{"compound": "TaTiN", "space_group": "P-3m1, #164", "method": "HSE06 hybrid DFT", "DOS near EF (about ±0.2 eV) [states/eV per atom]": 0.262}